Al-doped Pbcn HfO₂ (6.25 cat.% Al) with compensating O vacancies on 1.56% of O sites, polar-phase (111) in-plane lattice, ε∥ = +1%, this phase in its lowest-energy epitaxial orientation, single quasirandom Hf₃₀Al₂O₆₃ supercell by r2SCAN+rVV10 (remark: not checked against measurements) -> total energy difference with respect to the Pca2_1 ferroelectric film 46.4 meV per formula unit